Simulation summary

DFT (PBE) gives GaAlP2 in R3m, rhombohedral (R3m atomic arrangement with 50% mixed pairs) an energy relative to the R3m order with 25% unlike pairs of 1.080 meV/atom.
HSE06 hybrid DFT gives CuPt-ordered Ga2PAs (R3m atomic arrangement with 50% mixed pairs) (remark: doubtful: it includes the strain energy of another functional's geometry) an energy relative to the R3m order with 25% unlike pairs of -0.117 meV/atom.
DFT (PBE) predicts that Cd2SSe in R3m (R3m order with 50% unlike pairs) has an energy relative to the R3m order with 25% unlike pairs of 0.278 meV/atom.